DFT results

- MoRu40Si39 (space group No. 87): r2SCAN mean atomic volume 12.4 Å3/atom
- Ni3NbO6 (space group No. 146): r²SCAN+U mean atomic volume 10.2 Å3/atom
- MgTi3Se6 (space group P-31m): r²SCAN+rVV10 mean atomic volume 21.4 Å3/atom
- Li4O (space group No. 164): r2SCAN mean atomic volume 13.5 Å3/atom
- SrMg2RuH8 (space group No. 164): r2SCAN mean atomic volume 10.2 Å3/atom
- V8Rh (space group No. 139): r2SCAN mean atomic volume 13.2 Å3/atom
- Cs2AgScF6 (space group No. 225): r2SCAN mean atomic volume 18.1 Å3/atom
- SrRh5Ge3 (space group P63/m), no spin: r2SCAN mean atomic volume 16.2 Å3/atom